crystal	symmetry	case	functional	calculated smallest direct gap [eV]
Rb4HfTe4 (rubidium hafnium telluride)	I-42m	(110) face, film thickness 5.2 Å	HSE06 hybrid DFT	2.640